First-principles data

- Zn3N2 (zinc nitride) in Ia-3: HSE HSE06 Fermi surface complexity factor for electrons 0.9, HSE06 conduction-band effective mass in the light-mass direction 0.10 m₀, largest principal electron effective mass (HSE06) 0.10 m₀, HSE06 minimum direct CB1–CB2 splitting near the CBM 2.26 eV, assured electron complexity factor (HSE06) 0.9, assured conduction-band density of states effective mass at the HSE06 level 0.09 m₀
- Al1 Sb1 Te1 Zn1 in R3m: Boltzmann equation in the hybrid HSE06 κC/(κP + κC) at room temperature (phonon BTE, HSE06) 0.26 %, κL anisotropy (max/min) at room temperature from the HSE06 phonon BTE 1.13, HSE06 Boltzmann-transport lattice thermal conductivity κl along the poorest-conducting direction at room temperature 14.23 W/(m·K), average frequency-normalised phonon broadening at room temperature at the HSE06 level 0.6 %, average lattice thermal conductivity at room temperature (HSE06) 15.44 W/(m·K)
- Cu2 Hg1 Se1 Si1 Te3 in Cm: r2SCAN+rVV10 incompressibility 59 GPa
- AgZnInSe3 in C2221: HSE atomic volume 26.4 Å^3/atom
- calcium hafnium oxide Ca2HfO4 in Pbca: r²SCAN crystallographic density Dx 5.57 g cm⁻³, ΔE vs. competing phases 37 meV per atom, cohesive energy 6.62 eV/atom
- magnesium platinum oxide Mg2Pt3O8 in P6_3mc: r²SCAN net spin moment 0.00 μB/atom
- C1 Sb1 Zr2 in P6_3/mmc: r²SCAN atomic volume 18.0 Å^3/atom
- LaY3Sc4O12 in Pm: r²SCAN crystallographic density Dx 5.15 g cm⁻³, ΔE vs. competing phases 20 meV per atom, cohesive energy 7.16 eV/atom
- Co3Ni8 intermetallic in C2/m, (112) facet: r²SCAN γ_surf 2.45 J/m²
- Sr2Cu3O5 in Cmmm, temperature: 300, mass of: Sr, mass: 226.0: Boltzmann equation in the hybrid HSE06, with Sr's mass set to 226 (remark: without scattering by spins) κph,b (300 K, HSE06 BTE, modified mass for one atomic species) 4.96 W/(m·K), κ_lat,c (300 K, BTE, HSE06, mass substitution on one element) 3.89 W/(m·K)
- Zn2SnO4 (zinc orthostannate) in P4_122, temperature: 300: Boltzmann equation in r2SCAN+rVV10 Tr(κL)/3 at room temperature from DFT (r2SCAN) and the Boltzmann transport equation 10.34 W/(m·K), smallest principal value of the lattice thermal conductivity tensor at room temperature from the Boltzmann transport equation with r²SCAN 10.29 W/(m·K), r2SCAN Boltzmann-transport lattice thermal conductivity anisotropy (highest/lowest direction) at room temperature 1.01, r2SCAN Boltzmann-equation mean phonon linewidth relative to frequency at room temperature 2.07 %, wave-like tunneling fraction of the lattice thermal conductivity at room temperature from the Boltzmann transport equation with r2SCAN 4.79 %
- Sr5As3Cl in P63/mcm: r2SCAN+rVV10 atomic volume 28.6 Å^3/atom
- hafnium zirconium nitride HfZrN2 in P4/mmm: the Boltzmann equation for a metal (on r2SCAN's electron-phonon coupling, with PBEsol's spin-orbit correction) r2SCAN electron mean free path at room temperature, including any spin-orbit correction 4.6 nm, electron-phonon resistivity ρe-ph at room temperature 15.20 μΩ·cm, 300 K resistivity of 8-nm-wide square nanowires from r2SCAN, corrected for spin-orbit interaction where applicable 21.5 μΩ·cm, electron Drude lifetime τD at room temperature from r2SCAN, with spin–orbit correction if any 4.0 fs, resistivity along the most resistive direction divided by that along the least resistive (r²SCAN, any spin-orbit correction included) 1.00, lowest principal value of ρe-ph at room temperature from r2SCAN with any correction for spin-orbit interaction 15.16 μΩ·cm
- In2Pb3Bi2 intermetallic in Pnnm: r2SCAN+rVV10 atomic volume 30.5 Å^3/atom
- hafnium vanadium oxide HfV2O6 in P4_2/mnm: r2SCAN+U computed band gap 0.84 eV
- MgIn2S4 (magnesium indium sulfide) in Fd-3m: AMSET (on r2SCAN's bands) electron mobility (μe) in the PD 75.5 cm²/(V s), μp in the photodiode 7.1 cm²/(V s)